DFT results

the reaction Ir(Me-amd)(CO)2* → Ir(CO)2* + Me-amd* on Ir(111) precovered with 5.6 NH per nm² (1.61 nm² cell, Me-amd: N,N'-dimethylacetamidinate) was studied in harmonic transition-state theory on RPBE//rev-vdW-DF2 (remark: the layer has a lower arrangement that the search missed; the layer rearranges into a higher form than its reference, and a lower one may exist; the search may have missed a lower arrangement of the layer; may be too fast, as any rise to the separated fragments isn't counted), where its log10 of the probability of reaction per impinging gas molecule at 300 °C, provided the layer does not block it equals -16.0. C on N's site next to a vacancy of Al in wurtzite AlN (space group P63mc) (net spin 0 μB at charge +2 and 1 μB at charge +1) was studied in DD-r2SCAN (remark: it has rearranged away from the named sites; the same atoms are lower as another defect; one charge is never the lowest (negative U); an unsure charge correction; such values missed their lab check), where its vertical photoluminescence energy for electron capture at charge +2 equals 2.24 eV, its vertical optical ionization energy, electron to the conduction band, initial charge state +1 equals 4.73 eV, its vertical emission energy for radiative capture of a hole by the defect in charge state +1 equals 1.92 eV and its vertical photoionization energy for hole emission from charge state +2 equals 4.40 eV. Within PBEsol with a finer k-mesh on r2SCAN+rVV10 geometries, the short-circuited TiC(111)/Pca2_1-ZrO₂(001)/TiC(111) heterostructure with each electrode terminated by its Ti plane (monodomain film of 8 cation layers, rocksalt TiC electrodes strained to the film lattice, sharp interfaces, P relative to cubic fluorite) (remark: the same calculation in r2SCAN+rVV10 missed its lab check; includes any change in the interface's bonding) is found to have an electron barrier change ΔΦ_n upon polarization switching (away from the electrode minus toward it) of 0.11 eV. A Ga atom (bonded to 4 O; 2.53 Å from the defect) at interstitial H (charge +1; as a hydroxyl; nearest metals Ga at 2.4 Å, Ga at 2.5 Å, Ga at 2.5 Å, Zn at 2.6 Å and In at 3.1 Å) in a-InGaZnO (In:Ga:Zn = 1:3:2) was studied in HSE06 on r2SCAN geometries (remark: such values missed their lab check; a learned potential made the glass; the sign means little, as η is near 1), where its ⁷¹Ga NMR quadrupolar coupling parameter C_Q equals -21.2 MHz.